Within r2SCAN+rVV10, Nb$_{3}$Se$_{2}$ (I4/mmm) is found to have a bulk modulus of 77 GPa.

Within r2SCAN meta-GGA, the (111) surface of MnFeB (Fmmm) is found to have a surface energy of 2.48 J/m².